DFT results

PBEsol+U run on DyHgPb [F-43m] finished: total magnetic moment per atom = 1.53 μB/atom
HSE run on hexagonal WNiP [P-62m, No. 189], uniaxial strain ε = -2.4% along [0001] finished: average DOS within approximately ±0.2 eV of the Fermi level = 0.551 states/eV per atom
r²SCAN run on In3S4 [Cmmm], -3% uniaxial strain along [010], other dimensions held finished: average nearest-neighbor distance = 2.598 angstrom, shortest S–X distance (X in the first shell) = 2.589 angstrom, maximum distance from S to its first-shell neighbors = 2.733 angstrom
GGA-PBEsol run on tetragonal LuPt₂Ge₂ [I4/mmm, No. 139] finished: density = 13.17 g/cm^3, average nearest-neighbor distance = 2.592 angstrom, a = 4.290 angstrom, c lattice constant = 9.735 angstrom, average of the 16 shortest interatomic distances from the Lu site = 3.251 angstrom
HSE run on CdZn7O8 [P3m1], +2% biaxial strain in the (11-20) plane, other dimensions held finished: theoretical bandgap = 1.71 eV
SevenNet-l3i5 (machine-learned potential) run on monoclinic BaSrMgGa₂Bi₄ [Cm, No. 8] finished: modulus of rigidity (Hill average) = 6.55 GPa, E_VRH = 18.21 GPa, Hill-averaged Poisson ratio = 0.390, isotropic aggregate VP = 2.268 km/s, S-wave velocity of the polycrystalline material = 0.964 km/s, Debye characteristic temperature from elastic data = 102.1 K
MS-B86bl run on tetragonal LaMnAl₆ [P4/mmm, No. 123], (100)-layered antiferromagnetic order (remark: doubtful: it includes the strain energy of another functional's geometry) finished: E − EFM (FM-initialized reference) = 78.87 meV per Mn atom
GGA-PBEsol run on trigonal WSn₄C₅ [P3m1, No. 156] finished: R at 589 nm = 33.04 %, RI at 589 nm = 3.353, k at 589 nm = 1.040, RI at 193 nm = 2.139, k at 193 nm = 2.339